DFT results

1. Sr₂CaMgSe₄ (strontium calcium magnesium selenide) (P2/m, monoclinic): r²SCAN+rVV10 heat capacity per unit mass at constant volume and 298 K 0.345 J/g·K